Simulation summary

rutile TiO2 [P42/mnm], Ir on Ti's site, charge +1, spin 1, about D2h symmetry, nucleus: Ti with 6 O at 1.88 to 2.05 Å, 3.61 Å from the atom with the most spin, mean of 4 alike / HSE06 (remark: hardly checked against measurements for such a metal) / principal ⁴⁷Ti hyperfine value (smallest in size): 0.03 MHz / principal ⁴⁷Ti hyperfine value (middle in size): 0.07 MHz / principal ⁴⁷Ti hyperfine value (largest in size): -0.78 MHz / core-polarization part of the isotropic ⁴⁷Ti hyperfine coupling: 0.08 MHz
tetragonal strontium titanate, Re_Ti defect, charge +2, spin 1/2, about C1 symmetry, nucleus: Ti with 6 O at 1.89 to 2.01 Å, 3.95 Å from the atom with the most spin / HSE06 (remark: hardly checked against measurements for such a metal; some of the distortion may be the host's own) / principal ⁴⁷Ti hyperfine value (smallest in size): 0.96 MHz / principal ⁴⁷Ti hyperfine value (middle in size): 1.02 MHz / principal ⁴⁷Ti hyperfine value (largest in size): 1.53 MHz / core-polarization part of the isotropic ⁴⁷Ti hyperfine coupling: 0.56 MHz